crystal	symmetry	case	theory	result
Na9Li3Fe6(PO4)8	R3	-	HSE06, on the structure from r2SCAN+U	electronic contribution to the dielectric constant 2.50
orthorhombic LiBiS2(101) surface	Pnma	-	r²SCAN	γ_surf 0.30 J m⁻²
RbLiMg5Zn2Te8	Cm	-	HSEsol	electronic contribution to the dielectric constant 4.16; frequency of the lowest Γ-point optical mode 36 1/cm; frequency of the highest optical mode at the Γ point (LO–TO splitting included) 370 1/cm
tetragonal Hg2TlBi2	I4/mmm	-	r2SCAN+rVV10	signed spin polarisation of the current (majority +, minority −) 0.00 %; RMS Fermi velocity vF,rms 9.55 10⁵ m/s; ωp,min over all directions 3.83 eV; ρλ figure of merit 13.5 10⁻¹⁶ Ω m²; product of bulk resistivity and mean free path along the most favourable axis 10.7 10⁻¹⁶ Ω m²; product of bulk resistivity and mean free path along the least favourable axis 29.1 10⁻¹⁶ Ω m²
cubic BaSrHgGe	F-43m	-	r2SCAN, from the elastic constants	polycrystalline longitudinal sound velocity 3.14 km/s; shear-wave speed in the polycrystal 1.86 km/s; elastic Debye temperature 193 K
rhombohedral KNaSn2Cl6(01-12) surface	R3	another cut	r2SCAN+rVV10	γ_surf 0.24 J m⁻²
orthorhombic Cs9AuO(061) surface	Cmmm	-	r²SCAN	γ_surf 0.08 J m⁻²
tetragonal K2MgSb	P4/nmm	-	r²SCAN	minimum ħω_p over polarizations 0.03 eV; Ep,mid/Ep,max of the three principal plasma energies 1; flat-surface solar absorptance 71 %; T_vis (daylight, 200 nm thick film) 21 %; localized surface plasmon resonance quality factor −ε1/ε2 at 555 nm 0.00; R at 555 nm 16 %
tetragonal TaNb3B4O16(101) surface	P-4m2	-	r²SCAN	γ_surf 0.95 J m⁻²
tetragonal Mn5FeAs2Se2	P4mm	-	r²SCAN	computed bandgap 0.00 eV
HfTi3OsIr3Sb4	R3m	-	r²SCAN	rigidity modulus 58 GPa; tensile modulus 156 GPa
half-Heusler ScPtSb	F-43m	-	r2SCAN+rVV10 with the gap of HSE06, with independent particles	k_film(248 nm) 2.01; film RI at 248 nm 2.30